Relaxed structures from a DFT study of the reaction Ti(N(CH3)2)2Cl2* → Ti(N(CH3)2)Cl2* + N(CH3)2* on Al-terminated γ-TiAl(110) precovered with 3.7 CH3CH(CH2)CH3 per nm²

They can include metastable forms and reference structures, such as a clean host or a free molecule. Learned potentials proposed many of the starting structures, and made any amorphous part.

A slab (Al48C20H45Ti36), relaxed in rev-vdW-DF2 with the first 48 atoms held:
149
Lattice="12.1905 0 0 -4.0635 11.2331 0 0 0 27.5" pbc="T T F"
Al 0 1.404 6
Al 4.064 1.404 6
Al 8.127 1.404 6
Al 0 4.212 6
Al 4.064 4.212 6
Al 8.127 4.212 6
Al 0 7.021 6
Al 4.064 7.021 6
Al 8.127 7.021 6
Al 0 9.829 6
Al 4.064 9.829 6
Al 8.127 9.829 6
Ti 2.032 0 7.404
Ti 6.095 0 7.404
Ti 10.159 0 7.404
Ti 2.032 2.808 7.404
Ti 6.095 2.808 7.404
Ti 10.159 2.808 7.404
Ti -2.032 5.617 7.404
Ti 2.032 5.617 7.404
Ti 6.095 5.617 7.404
Ti -2.032 8.425 7.404
Ti 2.032 8.425 7.404
Ti 6.095 8.425 7.404
Al 0 1.404 8.808
Al 4.064 1.404 8.808
Al 8.127 1.404 8.808
Al 0 4.212 8.808
Al 4.064 4.212 8.808
Al 8.127 4.212 8.808
Al 0 7.021 8.808
Al 4.064 7.021 8.808
Al 8.127 7.021 8.808
Al 0 9.829 8.808
Al 4.064 9.829 8.808
Al 8.127 9.829 8.808
Ti 2.032 0 10.212
Ti 6.095 0 10.212
Ti 10.159 0 10.212
Ti 2.032 2.808 10.212
Ti 6.095 2.808 10.212
Ti 10.159 2.808 10.212
Ti -2.032 5.617 10.212
Ti 2.032 5.617 10.212
Ti 6.095 5.617 10.212
Ti -2.032 8.425 10.212
Ti 2.032 8.425 10.212
Ti 6.095 8.425 10.212
Al 0.002 1.407 11.605
Al 4.065 1.39 11.61
Al 8.123 1.415 11.621
Al 8.118 4.229 11.613
Al 0.007 7.02 11.645
Al 4.061 7.001 11.643
Al 8.121 7.014 11.644
Al 0.007 9.819 11.636
Al 4.069 9.821 11.581
Al 8.13 9.842 11.593
Al -0.005 4.226 11.668
Al 4.047 4.197 11.663
Ti 10.123 0.018 12.987
Ti 6.096 2.798 13.01
Ti 10.13 2.836 12.994
Ti 10.133 5.636 13.048
Ti -2.046 8.43 13.034
Ti 2.07 8.402 13.036
Ti 6.106 8.426 12.975
Ti 2.081 11.202 13.008
Ti 1.989 2.806 13.056
Ti 2.023 5.597 13.098
Ti 6.051 5.588 13.07
Ti -2.027 11.229 13.054
Al 4.155 1.317 14.307
Al -0.041 1.385 14.303
Al 8.122 4.233 14.316
Al 4.106 9.842 14.261
Al 8.081 9.873 14.273
Al 0.006 7.03 14.391
Al 0.025 9.8 14.357
Al 8.255 1.415 14.68
Al 4.159 4.155 14.661
Al 4.286 7.024 14.739
Al 7.931 7.017 14.69
Al 0.115 4.233 14.773
H 2.518 2.927 16.151
C 3.474 3.405 16.44
H -0.669 2.55 16.53
H 8.611 8.662 16.541
C -0.566 3.653 16.619
C 8.131 7.662 16.598
C 4.246 7.776 16.627
H 5.15 8.414 16.637
H 6.26 11.079 16.566
C 8.087 1.493 16.684
H 4.896 1.764 16.669
H 10.578 4.013 16.672
H 3.385 8.469 16.697
H 7.043 1.808 16.845
H 3.188 4.287 17.033
H 7.953 4.936 17.049
H 7.108 7.849 16.973
H 3.828 10.593 16.97
H 8.722 2.32 17.058
H -2.311 6.541 17.147
C 4.294 2.447 17.317
H 2.263 6.1 17.295
C 8.376 0.216 17.487
H 2.69 0.976 17.547
H 5.945 3.849 17.576
H 4.805 5.935 17.622
C 8.915 6.819 17.61
C 5.812 11.164 17.57
H -0.09 6.135 17.73
H 1.255 3.958 17.763
C 0.167 3.966 17.939
C 4.234 6.852 17.856
C 8.16 5.536 17.954
H 10.388 0.752 18.096
H 6.019 10.231 18.116
C 3.39 1.553 18.175
C 5.276 3.228 18.189
C 2.795 6.471 18.184
H 7.189 5.77 18.421
C -0.227 5.338 18.478
H 2.247 7.36 18.541
H -2.379 8.527 18.636
H 0.2 1.902 18.671
H 8.723 4.895 18.651
H 6.67 0.378 18.847
H 3.984 0.84 18.77
H 5.899 2.565 18.805
H -1.287 5.327 18.767
C 7.766 0.286 18.892
H 2.793 2.163 18.872
H 4.72 3.897 18.866
C 9.213 7.634 18.876
H 5.922 7.805 18.884
C -0.125 2.9 19.002
H 2.739 5.702 18.971
C 4.883 7.503 19.082
H 10.984 2.852 19.215
H 8.275 7.976 19.343
H 8.158 1.16 19.438
H 0.36 5.605 19.369
H 4.321 8.402 19.38
H 3.944 10.62 19.481
H -2.426 7.045 19.625
H 0.394 3.129 19.947
H 4.89 6.811 19.941
